Simulation summary

non-crystalline Ga$_{2}$O$_{3}$, Ga atom (bonded to 4 O and 1 H; to 6 O without the defect; 1.90 Å from the defect) at an O vacancy holding one H (charge -1; as H on metal; the missing O was bonded to 4 Ga; nearest metals Ga at 1.2 Å, Ga at 1.5 Å, Ga at 3.2 Å, Ga at 3.4 Å and Ga at 3.4 Å); r2SCAN (remark: not checked against measurements; a learned potential made the glass; metals trap two of the electrons, and in HSE06 such forms are almost never as stable as charge +1; without the cell's charged background, about 0.2 eV higher per unit of positive charge; with the core hole its sign may differ); Ga 1s binding energy shift in the initial-state approximation, relative to the Ga mean in the pristine film 0.31 eV; Ga 1s binding energy shift in the initial-state approximation, relative to the same atom without the defect 0.28 eV
non-crystalline InGaZnO$_{4}$, Ga atom (bonded to 4 O; 3.96 Å from the defect) at an O vacancy (charge +2; the missing O was bonded to 1 In, 1 Ga and 2 Zn; nearest metals Ga at 2.0 Å, Zn at 2.1 Å, Zn at 2.2 Å, In at 2.4 Å and Ga at 3.5 Å); r2SCAN (remark: not checked against measurements; a learned potential made the glass; without the cell's charged background, about 0.2 eV higher per unit of positive charge; with the core hole its sign may differ); Ga 1s binding energy shift in the initial-state approximation, relative to the Ga mean in the pristine film 0.24 eV; Ga 1s binding energy shift in the initial-state approximation, relative to the same atom without the defect 0.38 eV
a-InGaZnO (In:Ga:Zn = 2:3:1), Ga atom (bonded to 4 O; 2.92 Å from the defect) at interstitial H (charge -1; as H on metal; nearest metals In at 1.8 Å, In at 2.1 Å, Ga at 2.9 Å, In at 3.0 Å and Ga at 3.4 Å); r2SCAN (remark: not checked against measurements; a learned potential made the glass; usually not the lowest form at this charge; without the cell's charged background, about 0.2 eV higher per unit of positive charge; with the core hole its sign may differ); Ga 1s binding energy shift in the initial-state approximation, relative to the Ga mean in the pristine film -0.18 eV; Ga 1s binding energy shift in the initial-state approximation, relative to the same atom without the defect -0.01 eV
amorphous In-Ga oxide (In:Ga = 1:1), Ga atom (bonded to 4 O; 3.70 Å from the defect) at interstitial H (charge -1; as H on metal; nearest metals Ga at 1.6 Å, Ga at 2.0 Å, Ga at 2.8 Å, In at 3.2 Å and In at 3.2 Å); r2SCAN (remark: not checked against measurements; a learned potential made the glass; usually not the lowest form at this charge; without the cell's charged background, about 0.2 eV higher per unit of positive charge; with the core hole its sign may differ); Ga 1s binding energy shift in the initial-state approximation, relative to the Ga mean in the pristine film -0.13 eV; Ga 1s binding energy shift in the initial-state approximation, relative to the same atom without the defect -0.07 eV
amorphous In-Ga-Zn oxide (In:Ga:Zn = 1:3:2), Ga atom (bonded to 4 O; 2.91 Å from the defect) at an O vacancy holding one H (charge -1; as H on metal; the missing O was bonded to 1 In, 1 Ga and 2 Zn; nearest metals Ga at 1.5 Å, Zn at 1.9 Å, Zn at 2.6 Å, In at 2.7 Å and Ga at 3.6 Å); r2SCAN (remark: not checked against measurements; a learned potential made the glass; it may ionize in a larger cell; metals trap two of the electrons, and in HSE06 such forms are almost never as stable as charge +1; without the cell's charged background, about 0.2 eV higher per unit of positive charge; with the core hole its sign may differ); Ga 1s binding energy shift in the initial-state approximation, relative to the Ga mean in the pristine film -0.15 eV; Ga 1s binding energy shift in the initial-state approximation, relative to the same atom without the defect -0.24 eV
gallium zinc oxide (amorphous, 5 Ga per 1 Zn), Ga atom (bonded to 5 O; 3.88 Å from the defect) at an O vacancy holding one H (charge -1; as H on metal; the missing O was bonded to 2 Ga and 1 Zn; nearest metals Ga at 1.2 Å, Ga at 1.8 Å, Zn at 2.5 Å, Ga at 3.3 Å and Ga at 3.3 Å); r2SCAN (remark: not checked against measurements; a learned potential made the glass; metals trap two of the electrons, and in HSE06 such forms are almost never as stable as charge +1; without the cell's charged background, about 0.2 eV higher per unit of positive charge; with the core hole its sign may differ); Ga 1s binding energy shift in the initial-state approximation, relative to the Ga mean in the pristine film -0.25 eV; Ga 1s binding energy shift in the initial-state approximation, relative to the same atom without the defect -0.20 eV
a-InGaZnO (In:Ga:Zn = 2:1:2), Ga atom (bonded to 5 O; 3.55 Å from the defect) at interstitial H (charge -1; as H on metal; nearest metals In at 1.8 Å, In at 2.0 Å, In at 3.0 Å, Ga at 3.0 Å and Zn at 3.2 Å); r2SCAN (remark: not checked against measurements; a learned potential made the glass; usually not the lowest form at this charge; without the cell's charged background, about 0.2 eV higher per unit of positive charge; with the core hole its sign may differ); Ga 1s binding energy shift in the initial-state approximation, relative to the Ga mean in the pristine film 0.12 eV; Ga 1s binding energy shift in the initial-state approximation, relative to the same atom without the defect -0.09 eV
indium gallium oxide (amorphous, 1 In per 5 Ga), Ga atom (bonded to 5 O; 3.72 Å from the defect) at an O vacancy holding one H (charge -1; as H on metal; the missing O was bonded to 3 Ga; nearest metals Ga at 2.1 Å, Ga at 2.2 Å, Ga at 2.3 Å, Ga at 3.1 Å and Ga at 3.7 Å); r2SCAN (remark: not checked against measurements; a learned potential made the glass; metals trap two of the electrons, and in HSE06 such forms are almost never as stable as charge +1; includes a lasting rearrangement of the glass; without the cell's charged background, about 0.2 eV higher per unit of positive charge; with the core hole its sign may differ); Ga 1s binding energy shift in the initial-state approximation, relative to the Ga mean in the pristine film -0.21 eV; Ga 1s binding energy shift in the initial-state approximation, relative to the same atom without the defect -0.07 eV
a-InGaZnO (In:Ga:Zn = 4:1:1), Ga atom (bonded to 5 O; 3.79 Å from the defect) at an O vacancy holding one H (charge -1; as H on metal; the missing O was bonded to 2 In and 1 Ga; nearest metals In at 1.7 Å, In at 1.8 Å, In at 2.1 Å, In at 3.0 Å and In at 3.6 Å); r2SCAN (remark: not checked against measurements; a learned potential made the glass; it may ionize in a larger cell; metals trap two of the electrons, and in HSE06 such forms are almost never as stable as charge +1; without the cell's charged background, about 0.2 eV higher per unit of positive charge; with the core hole its sign may differ); Ga 1s binding energy shift in the initial-state approximation, relative to the Ga mean in the pristine film -0.04 eV; Ga 1s binding energy shift in the initial-state approximation, relative to the same atom without the defect -0.12 eV
a-InGaZnO (In:Ga:Zn = 3:1:2), Ga atom (bonded to 4 O; 3.09 Å from the defect) at an O vacancy (charge +2; the missing O was bonded to 1 In, 1 Ga and 2 Zn; nearest metals Zn at 2.6 Å, Zn at 2.9 Å, Ga at 3.1 Å, In at 3.1 Å and In at 3.4 Å); r2SCAN (remark: not checked against measurements; a learned potential made the glass; includes a lasting rearrangement of the glass; without the cell's charged background, about 0.2 eV higher per unit of positive charge; with the core hole its sign may differ); Ga 1s binding energy shift in the initial-state approximation, relative to the Ga mean in the pristine film -0.24 eV; Ga 1s binding energy shift in the initial-state approximation, relative to the same atom without the defect -0.32 eV
amorphous In-Ga oxide (In:Ga = 3:1), Ga atom (bonded to 4 O; 3.71 Å from the defect) at interstitial H (charge -1; as H on metal; nearest metals In at 1.8 Å, In at 1.9 Å, Ga at 2.8 Å, Ga at 3.0 Å and Ga at 3.7 Å); r2SCAN (remark: not checked against measurements; a learned potential made the glass; usually not the lowest form at this charge; without the cell's charged background, about 0.2 eV higher per unit of positive charge; with the core hole its sign may differ); Ga 1s binding energy shift in the initial-state approximation, relative to the Ga mean in the pristine film -0.05 eV; Ga 1s binding energy shift in the initial-state approximation, relative to the same atom without the defect -0.13 eV
a-InGaZnO (In:Ga:Zn = 1:2:1), Ga atom (bonded to 5 O; to 4 O without the defect; 3.28 Å from the defect) at an O vacancy holding one H (charge +1; as H on metal; the missing O was bonded to 3 Ga; nearest metals Ga at 1.7 Å, Ga at 2.7 Å, Zn at 3.2 Å, Ga at 3.3 Å and Zn at 3.5 Å); r2SCAN (remark: not checked against measurements; a learned potential made the glass; without the cell's charged background, about 0.2 eV higher per unit of positive charge; with the core hole its sign may differ); Ga 1s binding energy shift in the initial-state approximation, relative to the Ga mean in the pristine film 0.38 eV; Ga 1s binding energy shift in the initial-state approximation, relative to the same atom without the defect 0.14 eV